First-principles data

compound; space group; case; theory; remark; result
reaction of In(OH)F(H₂O)–NHIn(OH)₂(H₂O) (model compound for InN) with HF and the H₃O⁺ ion that cleaves the In–N linkage in water; -; 3 further explicit waters, etchant at 1 mol/L, its parts already together, a path on which the metal first binds the new group; ωB97M-V/C-PCM//B3LYP-D4; "this method missed its lab check; the change with temperature is unreliable; the metal has fewer neighbors than in many solids, so may react far more easily than its film; the metal may hold too few waters; ωB97M-V's barriers on metals are below measured ones; forms with a further bridge, which can be much lower, were left out"; log10 of the pseudo-first-order Eyring rate constant per bond in s⁻¹ at 80 °C and 1 mol/L preassociated etchant 0.0
GaAs (F-43m) with Ge on 3.12% of the Ga sites (6.9×10²⁰ cm⁻³); -; periodic array of neutral dopants, at the undoped r2SCAN lattice, no spin-orbit coupling; LAK on r²SCAN geometries; not checked against measurements; "height of the Fermi level above the conduction band bottom for rigid-band doping of the pure crystal to the same free-electron density 0.593 eV; rigid-band density of states at the Fermi level of the undoped host at the same electron concentration 4.2e+21 per eV per cm³"
amorphous multicomponent oxide with In, Ga and Zn cations in a mole ratio of 2:2:1; -; O atom (neighbours Ga at 1.84 Å (which has 4 O), In at 2.11 Å (5 O), In at 2.16 Å (5 O)), defect-free, quenched sample 4, 1 eV broadening, energy scale calibrated to ZnO's measured peak; LAK with a full core hole on r²SCAN geometries; "such values missed their lab check; a learned potential made the glass"; "X-ray absorption onset E_onset at the O K edge (0.25 Mb criterion) 531.74 eV; O K-edge XAS intensity-weighted average energy (IWAE, 528–548 eV) 538.50 eV; O K-edge XAS peak position (1st of 2 peaks) 534.6 eV; position of the 2nd of 2 oxygen K-edge absorption peaks 536.7 eV"
gaseous Ga(CH2tBu)Cl2; -; name: dichloro(neopentyl)gallium; r²SCAN-D4//ωB97X-D3(BJ); not checked against measurements; "IE_ad 9.17 eV; adiabatic electron affinity EA_ad 1.27 eV; anion vertical electron detachment energy (VEDE) 2.37 eV"
interstitial H near the interface of monoclinic HfO2(001) on amorphous SiO2; -; 1.6 Å into the amorphous SiO2 from interface 1, bonded to 1 O at charge +1, bonded to 1 Si at charge -1, Fermi level at the VBM of monoclinic HfO2, against H2 molecules; r²SCAN; "one site in one model; includes a wider rearrangement of the stack; the H stays a proton, with its electrons on the stack's own atoms; not checked against measurements"; formation energy of the defect with charge q = 0 1.41 eV
cubic Nb (columbium); Im3̄m, cubic; unsupported nanowire of diameter 0.83 nm with its axis along [110], made, 14 atoms per repeat; r²SCAN; "magnetic here, unlike the bulk, perhaps spuriously; functionals differ widely on its moments"; N(EF) 0.721 states/(eV atom)
substitutional Cu on an Ga site with added H near the amorphous Al₂O₃/amorphous InGaZnO₄ interface; -; 1.9 Å into the amorphous InGaZnO4 from interface 1; HSE; "one site in one model; this method missed its lab check"; isotropic 63Cu hyperfine parameter at the most spin-polarized atom in charge state 0 -367.4 MHz
hexagonal GaHfPt; P6̄2c, hexagonal; r2SCAN structure; GGA-PBEsol; -; "ρ₀λ product along a (constant mean free path approximation) 83.9 ×10⁻¹⁶ Ω m²; c-axis ρ₀λ figure of merit in the constant-mean-free-path approximation 17.5 ×10⁻¹⁶ Ω m²; product of bulk resistivity and electron mean free path ρ0λ (constant λ, conductivity averaged over directions) 37.1 ×10⁻¹⁶ Ω m²"
amorphous Ga-Zn-O with Ga:Zn = 1:2; -; O atom (bonded to 1 Ga and 3 Zn at 1.84 to 2.14 Å), defect-free, quenched sample 2; r²SCAN with semicore states; "such values missed their lab check; a learned potential made the glass; the sign means little, as η is near 1"; ¹⁷O C_Q -3.37 MHz
polar orthorhombic (Pca21) Hf₀.₅Zr₀.₅O₂ with Sc on 6.25% of the cation sites and compensating vacancies on 1.56% of the O sites; -; clamped to the polar phase's (001) plane at +3% biaxial strain, in its own lowest orientation, one quasi-random Hf15Zr15Sc2O63 cell; HSE06 on r²SCAN+rVV10 geometries; not checked against measurements; "top of the occupied states relative to that of the polar orthorhombic Pca2_1 film, anion-aligned -0.01 eV; CBM relative to the polar Pca21 film's CBM, anion-aligned 0.06 eV"
gaseous WCl2⁺; -; quartet, cation of: tungsten dichloride; ωB97X-D3(BJ); -; "r(W-Cl) (center to ligand) 2.171 angstrom; bond angle ∠(Cl–W–Cl) 145 deg"
Si(111), each top Si atom capped by one H, after adsorption of 5.2 HCl nm⁻²; -; removal of one surface atom as SiCl2(g), 1.15 nm² cell; rev-vdW-DF2//r²SCAN+rVV10; "not checked against measurements; a rebuilt layer, which a real surface needn't reach; an upper bound"; lowest removal energy found among the sites, with any ligands supplied by the surface 1.68 eV